PBEsol run on Mg3Pd2In(110) surface in P4/mmm, tetragonal, d_slab = 6.6 Å finished: average DOS within approximately ±0.2 eV of the Fermi level = 0.296 states/eV per atom
HSE06 run on Sc3SiSe2 in Immm finished: average DOS within approximately ±0.2 eV of the Fermi level = 0.268 states/eV per atom
r2SCAN run on MnGeTe3 in R-3, rhombohedral finished: average DOS within approximately ±0.2 eV of the Fermi level = 0.370 states/eV per atom, DOS spin polarization near EF = 99.82 %, highest spin moment of any atom = 4.239 μB
PBEsol run on RuIr3Co, (001) film, ~10 Å thick, indexed on the ordered crystal's axes, outermost Ir replaced by Ni finished: average DOS within approximately ±0.2 eV of the Fermi level = 1.460 states/eV per atom, DOS spin polarization near EF = -2.54 %, highest spin moment of any atom = 1.331 μB
LDA run on Pd4Ge(100) surface in Cmmm, orthorhombic, d_slab = 8.0 Å finished: average DOS within approximately ±0.2 eV of the Fermi level = 0.432 states/eV per atom
r2SCAN run on Ti3CrN4(11-20) surface in R-3m, rhombohedral, d_slab = 4.5 Å finished: average DOS within approximately ±0.2 eV of the Fermi level = 0.316 states/eV per atom, DOS spin polarization near EF = -5.44 %, highest spin moment of any atom = 3.310 μB
PBEsol run on FeAuSb4(001) surface in P21/c, monoclinic, d_slab = 12.9 Å finished: average DOS within approximately ±0.2 eV of the Fermi level = 0.482 states/eV per atom
WC run on Pd2CuSn4(10-11) surface in R-3m, rhombohedral, d_slab = 11.0 Å (remark: doubtful) finished: average DOS within approximately ±0.2 eV of the Fermi level = 0.348 states/eV per atom
LDA run on CaMgAuIn(110) surface in C2/m, monoclinic, d_slab = 4.1 Å (remark: doubtful) finished: average DOS within approximately ±0.2 eV of the Fermi level = 0.692 states/eV per atom
PBEsol run on YVO3 in Pnma, (100) surface, 8.4 Å film finished: average DOS within approximately ±0.2 eV of the Fermi level = 0.505 states/eV per atom, DOS spin polarization near EF = 99.98 %, highest spin moment of any atom = 1.514 μB
r2SCAN run on tetragonal Cr2B(101) surface, d_slab = 9.8 Å finished: average DOS within approximately ±0.2 eV of the Fermi level = 0.916 states/eV per atom
PBEsol run on Nb2W3Mo6 in C2/m, (110) surface, 8.8 Å film finished: average DOS within approximately ±0.2 eV of the Fermi level = 0.859 states/eV per atom
HSE06 run on NbSn2(100) surface in I4/mmm, tetragonal, d_slab = 9.1 Å finished: average DOS within approximately ±0.2 eV of the Fermi level = 0.589 states/eV per atom
r2SCAN run on SrCuGe(11-20) surface in P-6m2, hexagonal, d_slab = 6.2 Å finished: average DOS within approximately ±0.2 eV of the Fermi level = 0.629 states/eV per atom
HSE06 run on Ca2Pd6Sb(100) surface in C2/m, monoclinic, d_slab = 9.5 Å finished: average DOS within approximately ±0.2 eV of the Fermi level = 0.360 states/eV per atom
PBEsol run on Ru2Pt2NiAl5(110) surface in P4/mmm, tetragonal, d_slab = 6.4 Å (remark: doubtful) finished: average DOS within approximately ±0.2 eV of the Fermi level = 0.495 states/eV per atom
PBEsol run on Ag2Cr2TiSe6(10-10) surface in P-31m, trigonal, d_slab = 16.3 Å finished: average DOS within approximately ±0.2 eV of the Fermi level = 0.167 states/eV per atom, DOS spin polarization near EF = 59.03 %, highest spin moment of any atom = 2.869 μB
PBEsol+SOC run on LaMnRuP2 in I-4m2, tetragonal finished: average DOS within approximately ±0.2 eV of the Fermi level = 0.607 states/eV per atom
r2SCAN run on CoPd5(100) surface in Cmmm, orthorhombic, d_slab = 3.8 Å finished: average DOS within approximately ±0.2 eV of the Fermi level = 1.053 states/eV per atom, DOS spin polarization near EF = -35.37 %, highest spin moment of any atom = 2.438 μB
HSE06 run on ScRu2Ga2(100) surface in P4/mbm, tetragonal, d_slab = 3.5 Å finished: average DOS within approximately ±0.2 eV of the Fermi level = 0.394 states/eV per atom
PBEsol run on RuPtO4(010) surface in P21/c, monoclinic, d_slab = 9.0 Å finished: average DOS within approximately ±0.2 eV of the Fermi level = 0.709 states/eV per atom
PBEsol run on Sc5ZrIn4 in P4/mmm, tetragonal finished: average DOS within approximately ±0.2 eV of the Fermi level = 0.875 states/eV per atom
HSE03 run on Ta4SnC2P, (11-20) film, ~8 Å thick, indexed on the ordered crystal's axes, outermost Sn replaced by Al finished: average DOS within approximately ±0.2 eV of the Fermi level = 0.499 states/eV per atom
r2SCAN run on NbMo4(010) surface in Fmmm, orthorhombic, d_slab = 4.5 Å finished: average DOS within approximately ±0.2 eV of the Fermi level = 0.859 states/eV per atom
PBEsol run on BaVS3 in Cmc21, (110) surface, 23.0 Å film finished: average DOS within approximately ±0.2 eV of the Fermi level = 0.610 states/eV per atom, DOS spin polarization near EF = 77.51 %, highest spin moment of any atom = 0.546 μB
r2SCAN run on MnCo5Ga4 in P4/mmm, (110) surface, 8.0 Å film (remark: doubtful) finished: average DOS within approximately ±0.2 eV of the Fermi level = 0.491 states/eV per atom, DOS spin polarization near EF = -5.91 %, highest spin moment of any atom = 3.678 μB
PBEsol run on Hf3ZrCN2(11-20) surface in R3m, rhombohedral, d_slab = 6.4 Å finished: average DOS within approximately ±0.2 eV of the Fermi level = 0.642 states/eV per atom
WC run on NbW2Mo in Fm-3m, cubic finished: average DOS within approximately ±0.2 eV of the Fermi level = 0.398 states/eV per atom, average vF = 7.761 10⁵ m/s
HSE06 run on V4WIr5(110) surface in P4/mmm, tetragonal, d_slab = 3.9 Å (remark: doubtful) finished: average DOS within approximately ±0.2 eV of the Fermi level = 0.774 states/eV per atom
optB86b-vdW run on CuSn4(101) surface in P4/nbm, tetragonal, d_slab = 8.6 Å (remark: doubtful) finished: average DOS within approximately ±0.2 eV of the Fermi level = 0.392 states/eV per atom
PBEsol run on RhNiP(100) surface in P4/nmm, tetragonal, d_slab = 8.7 Å finished: average DOS within approximately ±0.2 eV of the Fermi level = 0.437 states/eV per atom
r2SCAN run on TiMoGe4(110) surface in F222, orthorhombic, d_slab = 6.4 Å (remark: doubtful) finished: average DOS within approximately ±0.2 eV of the Fermi level = 0.474 states/eV per atom